1. phosphorus substituted for aluminum at the (112)[1-10] symmetrical tilt grain boundary in theta-CuAl2, on the most open Al site of the GB, 1 solute/0.83 nm²: DFT-r2SCAN (remark: not checked against measurements) solute binding energy relative to a substitutional site in bulk CuAl2, negative if bound -0.20 eV